Calculated properties

| formula | case | theory | remark | frozen-atom removal energy (to take neutral H far away with every atom frozen) [eV] |
|---|---|---|---|---|
| Si(111), with one H on each top Si atom | recoil ejection of H from the surface, kick along the outward normal to the H atom, which has 1 H-Si bond to the surface and is outermost, 1.15 nm² cell at 0 K | PBEsol on r2SCAN geometries | the same calculation in r2SCAN missed its lab check on differences between elements' cohesive energies | 3.51 |